1. potassium–antimony neutral-atom pair in isolation, lowest-energy state found, zero impact parameter, as a function of c.m. collision energy: scalar-relativistic PBE0 (remark: not checked against measurements) minimum interatomic separation R_min in a collision at 1 eV 2.358 Å, minimum interatomic separation R_min in a collision at 3 eV 2.124 Å, minimum interatomic separation R_min in a collision at 10 eV 1.760 Å, minimum interatomic separation R_min in a collision at 30 eV 1.459 Å, minimum interatomic separation R_min in a collision at 100 eV 1.139 Å, minimum interatomic separation R_min in a collision at 300 eV 0.851 Å
2. rutile tin dioxide, Zn-F pair (Zn_Sn–F_O), charge -1, atom: Sn with 5 O at 1.99 to 2.09 Å and 1 F at 2.13 Å, 2.1 Å from the defect: r2SCAN ΔSCF (remark: such values missed their lab check, which had only other elements) Sn 3d binding energy shift with respect to the pristine bulk -0.12 eV, initial-state Sn 3d binding-energy shift with respect to the pristine crystal -0.15 eV, final-state relaxation contribution to the Sn 3d BE shift from the perfect-lattice value 0.03 eV